Calculated properties

Within r2SCAN, Mg at the Cu/SiO₂ coincidence phase boundary, (111) plane of Cu against the O-terminated (0001) plane of α-quartz SiO₂ (one solute atom per 0.66 nm², matched at 4:1 surface cells, rotated by 0°, SiO2 strained by 2.8% and 2.8%) (remark: this method missed its lab check; an idealized interface, with no sites tried inside the SiO2; the conductor would break within itself first; the bare oxygen-rich face may have a lower form) is found to have a ΔW_sep per solute atom (Rice-Wang), solute on the Cu fracture surface, negative for embrittlement of 2.16 eV and a change in ideal work of separation per area, solute remaining on the Cu surface of 0.52 J m-2.
Within HSE06, N on O's site next to N on O's site in alpha-Al2O3 (R-3c) (in its lowest form at each charge) (remark: not checked against measurements) is found to have a (+2/+1) double donor level above the valence band of 2.10 eV, a pressure derivative of the (+2/+1) level position above the valence-band maximum of -17 meV/GPa and a pressure dependence of the (+2/+1) level depth below E_C, d(E_C − E_T)/dP of 68 meV/GPa.
a free-standing (110) film of 5 cation layers cut from rock salt (Fm-3m) ZnO (bare) was studied in PBEsol on r2SCAN+rVV10 geometries (remark: not checked against measurements; unsure, as the film's gap is nearly or fully closed in r2SCAN+rVV10), where its surface energy per unit area (mean of both faces) equals 1.65 J m-2, its energy above the bulk wurtzite phase (P63mc) equals 755.6 meV per cation and its size of the vacuum-level shift from one face to the other equals 0.00 eV.
P on Si's site next to a vacancy of Si in α-quartz SiO2 (P3221) (charge 0, spin 1/2, about C1 symmetry, nucleus: Si with 4 O at 1.60 to 1.62 Å, 3.59 Å from the atom with the most spin) was studied in HSE06, where its net spin within the atom's Voronoi cell equals 0.000 electrons.
Platinum at the gallium position in IGZO (InGaZnO₄) (P2/m, #10) (Ga and Zn ordered in rows, charge +2, spin 1/2, about C1 symmetry, nucleus: Zn with 4 O at 1.94 to 2.10 Å, 3.51 Å from the atom with the most spin) was studied in DD-PBE0 on HSE06 geometries (remark: the isotropic part lacks core polarization), where its isotropic hyperfine coupling constant of ⁶⁷Zn equals -2.38 MHz and its axial component (A∥ − A_iso)/2 of the ⁶⁷Zn hyperfine tensor equals 1.62 MHz.
Within rev-vdW-DF2//r2SCAN+rVV10, the reaction H* + H* → H2(g) (recombinative desorption) at neighbouring atoms of two dimers in one row (Si-H and C-H) on H-covered Si(001)-2×1 (2.36 nm² cell) (remark: r2SCAN+rVV10 missed its lab check on barriers) is found to have a forward activation energy of 2.90 eV and an E_a,rev (from adsorbed products) of 0.38 eV.
Within rev-vdW-DF2, COOH adsorbed on Si-terminated IrSi(011) (axes b < a < c) is found to have an adsorbate net charge from Bader charge analysis of -0.56 e, a Δφ on adsorption at 1.57 nm² per adsorbate of 0.02 eV and an upper end of the adsorbate's harmonic vibrational spectrum of 3526 cm^-1.
Within ωB97X-D3(BJ), gaseous RhO(acac) (acac: acetylacetonate) is found to have an electric dipole moment of 5.00 D.